Calculated properties

At the PET-OMAD-S (machine-learned potential) level, a neutral La-site vacancy in La2Au3ZnGa4 (P-4m2) (30-atom cell, from the pure elements) shows a formation energy of 3.64 eV. At the DFT (r2SCAN) level, the (110) Sc4FeZn3 surface (P4/mmm) (9.1 Å film) shows a net magnetic moment of 0.10 μB per atom. According to DFT (r2SCAN), Ba2FeTaO6 (P4/mmm) (remark: not the ground state) has a density of states within about 0.4 eV of the Fermi level of 0.136 states/eV per atom, a spin polarisation near the Fermi level of -64.33 % and a largest spin moment on one atom of 3.928 μB. According to DFT-PBEsol, a (001)-oriented slab of Mg2Sc2Zr (about 11 Å thick (on the ordered crystal's own axes), with Li for the outermost Mg) has a density of states within about 0.2 eV of the Fermi level of 0.996 states/eV per atom.